When a surface Ir atom (bonded to 9 Ir, and to N of the adsorbate; 0.2 Å above the adsorbate-free surface's top heavy atom; one of 2 alike) beside intact adsorbed Hf(NEtMe)4 on bare Ir(111) (coverage 0.63 per nm²) is calculated with PBEsol ΔSCF on r2SCAN+rVV10 geometries (remark: its lab check passed, but had no case like this), the E_B(Ir 4f7/2) (E_F = 0, calibrated to one experimental line) is 60.66 eV and the binding energy offset of the iridium 4f7/2 photoemission peak from the substrate's own peak is -0.15 eV.